Computed values

| formula | space group | system | theory | remark | result |
|---|---|---|---|---|---|
| Ce2GeCl2 | P-3m1 | pressure: 8 GPa | LDA | - | electronic density of states near the Fermi level (within about 0.2 eV) 3.709 states/eV per atom; spin polarisation near the Fermi level 82.34 %; max. atomic spin moment m_s 0.665 Bohr magnetons |
| In4Bi | P-3m1 | - | WC | - | electronic density of states near the Fermi level (within about 0.2 eV) 0.418 states/eV per atom |
| KSnTe2 | I4/mcm | - | r2SCAN+D3(BJ) | - | electronic density of states near the Fermi level (within about 0.2 eV) 0.290 states/eV per atom |
| CoSn4 | P4/nbm | +0.5% biaxial strain in the (001) plane | GGA-PBEsol | doubtful | electronic density of states near the Fermi level (within about 0.2 eV) 0.424 states/eV per atom; E_strained − E_unstrained 0.652 meV/atom |